DFT results

According to DFT-r2SCAN, NdPaO4 (space group Fd-3m) has a crystallographic density Dx of 8.84 g cm⁻³ and a formation energy with respect to competing phases of 21 meV/atom.

According to DFT-r2SCAN, Ga2Ir3Se4 (space group P21/c, monoclinic) has a net magnetization of 0.00 Bohr magnetons per atom.

According to DFT-r2SCAN, CaY5Al2 (space group I4/mmm, tetragonal) has a maximum local moment m_max of 0.30 μB, a net magnetization of 0.10 T, an absolute spin polarisation at the Fermi level of 31 % and an energy of the lowest non-ferromagnetic order relative to the ferromagnetic state of 5 meV per magnetic atom.

At the r2SCAN+rVV10 level, In2SbAs (space group I-42d) shows a B0 of 52 GPa.

At the the study of doping limits (r2SCAN+rVV10, against HSE06's band edges) level, KCuTe (space group P63/mmc, hexagonal) shows a p-type pinning level E_pin − E_VBM of -1.33 eV and an n-type doping limit below the conduction band minimum of 1.29 eV.

According to DFT-r2SCAN, BeIn2O4 (space group Pnma, orthorhombic) has a shear modulus G of 82 GPa and a modulus of elasticity of 213 GPa.

According to DFT-HSE06, LiCu5Mg3Zn4Al4Se16 (space group P1, triclinic) has a calculated smallest direct gap of 2.07 eV.

According to a learned potential (on structures that it relaxed and DFT didn't), MgSe (space group P63/mmc, hexagonal) (ion: Mg, by: vacancy, directions: 1) has an activation energy for magnesium migration by the vacancy mechanism along the most favourable path, from a machine-learned interatomic potential of 0.93 eV.

According to DFT-r2SCAN, Ca2Pd6B (space group Fm-3m) has a shear modulus G of 48.5 GPa and a modulus of elasticity of 129 GPa.

According to DFT-HSE06, NaB3CN2 (space group Cmcm, orthorhombic) has a calculated smallest direct gap of 1.68 eV, a crystallographic density Dx of 2.01 g cm⁻³ and a formation energy with respect to competing phases of -15 meV/atom.

At the r2SCANh level, Ca24Sn4O31S (space group P4mm, tetragonal) shows a calculated Eg of 4.17 eV.

At the r2SCAN+rVV10 level, LiNbSeS (space group R3m, rhombohedral) shows a B0 of 79 GPa.

According to DFT-r2SCAN, Ba3ScPt2Zn2O3 (space group P4/nmm, tetragonal) has a shear modulus G of 30 GPa and a modulus of elasticity of 76 GPa.

At the r2SCAN+rVV10 level, rhombohedral C60 polymer (C) (space group R-3m) shows a crystallographic density Dx of 2.02 g cm⁻³, a formation energy with respect to competing phases of 436 meV/atom and an E_coh of 7.27 eV per atom. Measurements on C (diamond, Fd-3m) find a cohesive energy of 171 kcal/mol (heat of sublimation). Measurements on C (pyrolytic carbon) find a density of 2.21 g/cm³.

According to r2SCAN+rVV10, KGd3S4F2 (space group P-3m1, trigonal) has a formation energy of -2.84 eV per atom.

At the r2SCAN+rVV10 level, CsSn7Se8S6 (space group R-3, rhombohedral) shows a volume of 32.8 A^3/atom.

At the DFT-PBEsol level, the (0001) surface plane of TaTeSe (space group P-3m1, trigonal) shows a vacuum work function of 4.95 eV.

At the RPBE level, Pt4Cu2ZnAl (space group Cmmm, orthorhombic) shows a DFT-RPBE adsorption energy E_ads of H of -0.49 eV, an OH adsorption energy (RPBE) of -0.02 eV and a RPBE adsorption energy of H relative to that of OH of -0.47 eV.

At the r2SCAN+U level, the (11-20) surface of CsCuMo2O8 (space group P-3) (on: anion) shows a H adsorption energy at an anion site of -2.04 eV.

At the DFT-HSE06 level, SrBON (space group P21/c) shows a calculated smallest direct gap of 4.76 eV, a calculated band-gap energy (incl. SOC) of 4.75 eV, a crystallographic density Dx of 4.16 g cm⁻³ and a formation energy with respect to competing phases of 5 meV/atom.

At the r2SCANh level, In14Ga13Sn2P27 (space group Pm, monoclinic) shows a volume of 23.3 A^3/atom.

At the G0W0@r2SCAN level, BiScSnO6 (space group P42nm, tetragonal) shows a calculated G₀W₀ gap of 2.60 eV.

At the DFT-r2SCAN level, La6Nd4Ir23 (space group R-3m, rhombohedral) shows a formation energy of -0.65 eV per atom.

At the DFT-r2SCAN level, Sc4Mg11Si (space group P-6m2) shows a formation energy of -0.03 eV per atom.

According to DFT-r2SCAN, TiTa2W5Hg (space group Cmcm, orthorhombic) has an elongation of the equilibrium crystal habit of 1.01, a flatness of the equilibrium crystal habit of 5.46, a Wulff area fraction of the main facet family of 74 %, a mean surface energy of the equilibrium morphology of 1.09 J m-2, a formation energy of a 5 nm nanoparticle of 0.165 eV per atom and a sphericity of the Wulff shape of 0.59.

According to r2SCAN+rVV10, the (551) surface plane of In2SiF6 (space group Fm-3m, cubic) has a specific surface energy of 0.19 J m-2.

According to DFT-r2SCAN, InWO4F (space group C2/c, monoclinic) has a calculated Eg of 4.47 eV.

According to DFT-r2SCAN, NaSc2Ti4Nb4N11 (space group P-3m1) has a shear modulus G of 163 GPa and a modulus of elasticity of 400 GPa.

At the DFT-r2SCAN level, Fe7Pd3 (space group P4/nmm, tetragonal) shows a crystallographic density Dx of 9.14 g cm⁻³, a formation energy with respect to competing phases of -2 meV/atom, an E_coh of 4.58 eV per atom and a Fermi-level density of states of 0.54 per eV per atom.

According to r2SCAN+rVV10, Zn (space group R-3m) has a formation energy of 0.01 eV per atom.

At the r2SCAN+rVV10 level, the (01-14) surface of MgZnGe2Te5 (space group P3m1) shows a specific surface energy of 0.23 J m-2.

According to r2SCAN+U, Co2As2O5 (space group C2, monoclinic) has a crystallographic density Dx of 3.52 g cm⁻³ and a formation energy with respect to competing phases of 70 meV/atom.